Calculated properties

(cyclopentadienyl)tris(dimethylamido)zirconium adsorbed on a full inhibitor layer of (dimethylamino)trimethylsilane (bound by SiMe3(NMe2) + H* → SiC3H9* + C2H7N; 2.5 per nm²), less one molecule per cell, on amorphous HfO₂ surface with an OH density of 6.7 nm⁻² (1.19 nm² cell) was studied in transition-state theory on ωB97M-V//r2SCAN+rVV10 (remark: not checked against measurements; one patch of a glass that a learned potential made; with estimated vibrations), where its Arrhenius activation energy of molecular desorption (250 °C) equals 1.18 eV, its log10 of the rate constant of molecular desorption in s⁻¹ (150 °C) equals 4.9, its log10 of the rate constant of molecular desorption in s⁻¹ (250 °C) equals 7.6 and its log10 of the rate constant of molecular desorption in s⁻¹ (350 °C) equals 9.5.
Within transition-state theory on r2SCAN+rVV10, HfCl4 adsorbed on a full inhibitor layer of benzoic acid (bound by PhCOOH + OH* → C7H5O2* + H2O; 3.4 per nm²), less one molecule per cell, on amorphous SiO₂ surface with an OH density of 4.1 nm⁻² (1.45 nm² cell) (remark: not checked against measurements; one patch of a glass that a learned potential made; the slab has a lower form; with estimated vibrations) is found to have a Arrhenius activation energy of molecular desorption (250 °C) of 1.58 eV, a log10 of the prefactor of molecular desorption in s⁻¹ (250 °C) of 18.3, a log10 of the rate constant of molecular desorption in s⁻¹ (150 °C) of -0.5, a log10 of the rate constant of molecular desorption in s⁻¹ (250 °C) of 3.1 and a log10 of the rate constant of molecular desorption in s⁻¹ (350 °C) of 5.5.
Within transition-state theory on r2SCAN+rVV10, Mo(CO)6 adsorbed on a full inhibitor layer of acetic acid (bound by AcOH → C2H3O2* + ½ H2; 5.6 per nm²) on clean (100) surface of TiN (1.78 nm² cell) (remark: not checked against measurements; with estimated vibrations) is found to have a Arrhenius activation energy of molecular desorption (250 °C) of 0.39 eV, a log10 of the prefactor of molecular desorption in s⁻¹ (250 °C) of 16.4, a log10 of the rate constant of molecular desorption in s⁻¹ (150 °C) of 11.8 and a log10 of the rate constant of molecular desorption in s⁻¹ (250 °C) of 12.7.
Within transition-state theory on r2SCAN+rVV10, MoCl5 adsorbed on a full inhibitor layer of butylsilane (bound by SiH3(nBu) → SiC4H11* + ½ H2; 4.7 per nm²), less one molecule per cell, on clean W(110) surface (1.48 nm² cell) (remark: not checked against measurements; the adsorbed precursor is ionized, so this holds only at about one per cell; the reference layer relaxed to a lower form; with estimated vibrations) is found to have a Arrhenius activation energy of molecular desorption (400 °C) of 1.85 eV, a log10 of the prefactor of molecular desorption in s⁻¹ (400 °C) of 16.8, a log10 of the rate constant of molecular desorption in s⁻¹ (250 °C) of -1.0, a log10 of the rate constant of molecular desorption in s⁻¹ (400 °C) of 3.0 and a log10 of the rate constant of molecular desorption in s⁻¹ (550 °C) of 5.5.